First-principles data

Crystal; Symmetry; Case; Method; Remark; Result
α-quartz GeO2; -; oxygen vacancy, spin magnetic moments of 1 and 0 μB in charge states +1 and 0, respectively, metastable in charge state +1; DFT-r2SCAN; one charge is never the lowest (negative U); "generalized coordinate change ΔQ, charge states +1/0 4.21 amu^½ Å; ΔR_max between charge states +1 and 0 0.30 Å"
GaP; -; gallium self-interstitial, spin magnetic moments of 1 and 0 μB in charge states +2 and +1, respectively, metastable in charge state +1; DFT-HSE06; -; "generalized coordinate change ΔQ, charge states +2/+1 0.86 amu^½ Å; ΔR_max between charge states +2 and +1 0.04 Å"
β-Si3N4; -; substitutional magnesium impurity at the silicon site complexed with a silicon antisite on the nitrogen site, N site surrounded by 3 Si atoms averaging 1.73 Å away, m_tot(q = +2) = 1 μB, m_tot(q = +1) = 0 μB, q = +2 not in its ground-state configuration; HISS; -; "generalized coordinate change ΔQ, charge states +2/+1 1.75 amu^½ Å; ΔR_max between charge states +2 and +1 0.23 Å"
monoclinic ZrO2; P21/c, No. 14; substitutional arsenic impurity at the oxygen site, O site surrounded by 4 Zr atoms averaging 2.21 Å away, m_tot(q = +5) = 0 μB, m_tot(q = +4) = 1 μB, q = +5 not in its ground-state configuration; HISS; "it has rearranged away from the named sites; one charge is never the lowest (negative U); an unsure charge correction"; "generalized coordinate change ΔQ, charge states +5/+4 7.42 amu^½ Å; ΔR_max between charge states +5 and +4 0.61 Å"
alpha-Al2O3; R-3c, No. 167; substitutional hafnium impurity at the aluminum site complexed with a hydrogen interstitial defect, total spin moment of 1 μB in the +1 charge state and 0 μB in the 0 charge state; DFT-HSE06; one charge is never the lowest (negative U); "generalized coordinate change ΔQ, charge states +1/0 2.22 amu^½ Å; ΔR_max between charge states +1 and 0 0.22 Å"
wurtzite BeO; -; hydrogen interstitial defect, spin magnetic moments of 0 and 1 μB in charge states +1 and 0, respectively, metastable in charge state +1; HISS; one charge is never the lowest (negative U); "generalized coordinate change ΔQ, charge states +1/0 1.62 amu^½ Å; ΔR_max between charge states +1 and 0 0.87 Å"
Ga vacancy near the HfO2/GaAs(110) interface; -; 3.3 Å deep in GaAs at the lower interface 2, GaAs(110)/HfO2, 4 As neighbours; DFT-HSE06; "one site in one model; the defect moves or rebonds away from this site; not converged with the cell's size; this method missed its lab check; includes rebonding"; offset ΔQ of the potential energy minima in the configuration coordinate diagram, +3/+1 28.9 amu^½ Å
Si; -; substitutional aluminum dopant complexed with a substitutional platinum dopant, total spin moment of 0 μB in the +1 charge state and 1 μB in the 0 charge state; DD-r²SCAN; -; "generalized coordinate change ΔQ, charge states +1/0 2.43 amu^½ Å; ΔR_max between charge states +1 and 0 0.13 Å"
V_O near an interface of HfO2/SiO2/Si(001); -; 0.1 Å deep in a-HfO2, measured from interface 3, the 2nd SiO2/HfO2 interface, coordinated by 2 Hf and 1 Si; DFT-HSE06; "one site in one model; a lower structure may be missing; this method missed its lab check; includes rebonding"; offset ΔQ of the potential energy minima in the configuration coordinate diagram, +2/0 10.2 amu^½ Å
4H-SiC; -; substitutional gallium impurity at the silicon site complexed with a substitutional vanadium impurity at the silicon site, at the h site of Si and the k site of Si, spin moment 0 μB in charge state 0 and 1 μB in charge state -1; DFT-HSE06; -; "generalized coordinate change ΔQ, charge states 0/-1 0.63 amu^½ Å; ΔR_max between charge states 0 and -1 0.07 Å"
AlN; -; substitutional sulfur impurity at the nitrogen site complexed with an aluminum vacancy, spin magnetic moments of 2 and 1 μB in charge states 0 and -1, respectively, metastable in charge state -1; DFT-HSE06; -; "generalized coordinate change ΔQ, charge states 0/-1 1.23 amu^½ Å; ΔR_max between charge states 0 and -1 0.12 Å"
Zn on Si's site near the interface of amorphous SiO2 on amorphous InGaZnO4 (model 2); -; 1.6 Å into the amorphous SiO2 from interface 2, at a site bonded to 4 O; DFT-HSE06; "one site in one model; includes a wider rearrangement of the stack; involves a charge at which the stack's own anions bond to each other; not converged with the cell's size; this method missed its lab check; includes rebonding"; offset ΔQ of the potential energy minima in the configuration coordinate diagram, +1/-2 30.4 amu^½ Å
Ge; -; substitutional phosphorus dopant complexed with a substitutional antimony dopant, total spin moment of 1 μB in the +1 charge state and 0 μB in the 0 charge state; DD-r²SCAN; "one charge is never the lowest (negative U); it has rearranged away from the named sites; the pair isn't bound at some charges"; "generalized coordinate change ΔQ, charge states +1/0 5.86 amu^½ Å; ΔR_max between charge states +1 and 0 0.85 Å"
monoclinic HfO2; P21/c; interstitial H next to interstitial O, net spin 1 μB at charge -2 and 0 μB at charge -3, in a metastable form at charge -2; DD-r²SCAN; "one charge is never the lowest (negative U); the pair isn't bound at some charges"; "generalized coordinate change ΔQ, charge states -2/-3 3.05 amu^½ Å; ΔR_max between charge states -2 and -3 0.40 Å"
rhombohedral LaAlO3; R-3c, No. 167; oxygen vacancy, total spin moment of 0 μB in the +2 charge state and 1 μB in the +1 charge state; DD-r²SCAN; -; "generalized coordinate change ΔQ, charge states +2/+1 2.69 amu^½ Å; ΔR_max between charge states +2 and +1 0.14 Å"
HfZrO4; Pc, No. 7; substitutional tungsten impurity at the hafnium site complexed with a hydrogen interstitial defect, spin magnetic moments of 2 and 1 μB in charge states -1 and -2, respectively, metastable in charge state -1; HISS; -; "generalized coordinate change ΔQ, charge states -1/-2 4.65 amu^½ Å; ΔR_max between charge states -1 and -2 0.56 Å"
tetragonal SrTiO3; I4/mcm; Os on Ti's site, net spin 1 μB at charge +3 and 2 μB at charge +2; HISS; "depends on the cell's size; may include a distortion of the host itself"; "generalized coordinate change ΔQ, charge states +3/+2 1.53 amu^½ Å; ΔR_max between charge states +3 and +2 0.07 Å"
near-interface N_O in an a-Al2O3/a-In3GaZn2O8 stack; -; distance to interface 1 = 5.3 Å, in a-Al2O3, Al coordination number 4; DFT-HSE06; "one site in one model; this method missed its lab check; includes rebonding"; offset ΔQ of the potential energy minima in the configuration coordinate diagram, +1/0 10.4 amu^½ Å
monoclinic Ga2O3; -; substitutional aluminum impurity at the gallium site complexed with an oxygen vacancy, with the O site 3-coordinated by Ga (⟨d⟩ = 1.91 Å) and the Ga site 6-coordinated by O (⟨d⟩ = 2.00 Å), net spin moment 0 μ_B at q = +2, 1 μ_B at q = +1, q = +2 metastable; DFT-HSE06; "one charge is never the lowest (negative U); the pair isn't bound at some charges"; "generalized coordinate change ΔQ, charge states +2/+1 9.05 amu^½ Å; ΔR_max between charge states +2 and +1 1.02 Å"
C; Fd-3m, No. 227; substitutional lithium dopant, total spin moment of 3 μB in the 0 charge state and 2 μB in the -1 charge state; HISS; the spin is unsure; "generalized coordinate change ΔQ, charge states 0/-1 0.91 amu^½ Å; ΔR_max between charge states 0 and -1 0.19 Å"
AlAs; -; substitutional germanium impurity at the aluminum site, total spin moment of 0 μB in the +1 charge state and 1 μB in the 0 charge state; DFT-HSE06; -; "generalized coordinate change ΔQ, charge states +1/0 1.69 amu^½ Å; ΔR_max between charge states +1 and 0 0.08 Å"
bixbyite In2O3; Ia-3, No. 206; substitutional ruthenium impurity at the indium site, In site with O coordination number 6 and average bond distance 2.18 Å, supercell moment 3 μB for charge +2, 2 μB for charge +1; DFT-HSE06; -; "generalized coordinate change ΔQ, charge states +2/+1 1.49 amu^½ Å; ΔR_max between charge states +2 and +1 0.10 Å"
rutile (TiO2); -; substitutional mercury impurity at the titanium site, spin magnetic moments of 0 and 1 μB in charge states 0 and -1, respectively, metastable in charge state -1; HISS; "one charge is never the lowest (negative U); depends on the cell's size"; "generalized coordinate change ΔQ, charge states 0/-1 1.39 amu^½ Å; ΔR_max between charge states 0 and -1 0.11 Å"
cubic Sc2O3; Ia-3, No. 206; substitutional magnesium impurity at the scandium site, Sc site surrounded by 6 O atoms averaging 2.12 Å away, m_tot(q = 0) = 1 μB, m_tot(q = -1) = 0 μB, q = -1 not in its ground-state configuration; HISS; the same atoms are lower as another defect; "generalized coordinate change ΔQ, charge states 0/-1 2.29 amu^½ Å; ΔR_max between charge states 0 and -1 0.23 Å"
GaN; -; substitutional magnesium impurity at the gallium site complexed with a gallium vacancy, total spin moment of 2 μB in the +2 charge state and 1 μB in the +1 charge state; DD-r²SCAN; the same atoms are lower as another defect; "generalized coordinate change ΔQ, charge states +2/+1 2.01 amu^½ Å; ΔR_max between charge states +2 and +1 0.20 Å"
GaAs; -; substitutional nitrogen impurity at the arsenic site complexed with an arsenic vacancy, spin magnetic moments of 1 and 0 μB in charge states 0 and -1, respectively, metastable in charge state 0; HISS; one charge is never the lowest (negative U); "generalized coordinate change ΔQ, charge states 0/-1 10.46 amu^½ Å; ΔR_max between charge states 0 and -1 0.95 Å"
ZnO; -; substitutional gallium impurity at the zinc site complexed with a zinc vacancy, total spin moment of 2 μB in the +1 charge state and 1 μB in the 0 charge state; DFT-HSE06; -; "generalized coordinate change ΔQ, charge states +1/0 2.56 amu^½ Å; ΔR_max between charge states +1 and 0 0.17 Å"
single Si vacancy in the near-interface region of Si3N4 on (111)-oriented Si; -; 3.7 Å into the Si from interface 1, at a site bonded to 4 Si; DFT-HSE06; "one site in one model; one charge is only metastable; the defect moves or rebonds away from this site; this method missed its lab check; includes rebonding"; offset ΔQ of the potential energy minima in the configuration coordinate diagram, +2/0 7.8 amu^½ Å
InGaZnO4; P2/m, No. 10; substitutional aluminum impurity at the gallium site complexed with a gallium vacancy, ordered cations, spin moment of 1 μB in the -2 charge state and 0 μB in the -3 charge state, with the -3 state in a metastable geometry; DFT-r2SCAN; -; "generalized coordinate change ΔQ, charge states -2/-3 3.86 amu^½ Å; ΔR_max between charge states -2 and -3 0.31 Å"
α-quartz SiO2; -; substitutional carbon impurity at the silicon site complexed with a substitutional fluorine impurity at the oxygen site, spin magnetic moments of 0 and 1 μB in charge states +1 and 0, respectively, metastable in charge state +1; DD-r²SCAN; it has rearranged away from the named sites; "generalized coordinate change ΔQ, charge states +1/0 2.38 amu^½ Å; ΔR_max between charge states +1 and 0 0.26 Å"
cubic Y2O3; Ia-3; Bi on Y's site, on the Y site with 6 O neighbours at a mean 2.28 Å, net spin 1 μB at charge +1 and 0 μB at charge 0; DFT-r2SCAN; one charge is never the lowest (negative U); "generalized coordinate change ΔQ, charge states +1/0 1.41 amu^½ Å; ΔR_max between charge states +1 and 0 0.11 Å"
MgO; -; substitutional germanium impurity at the magnesium site, total spin moment of 1 μB in the +1 charge state and 0 μB in the 0 charge state; DFT-r2SCAN; one charge is never the lowest (negative U); "generalized coordinate change ΔQ, charge states +1/0 1.37 amu^½ Å; ΔR_max between charge states +1 and 0 0.13 Å"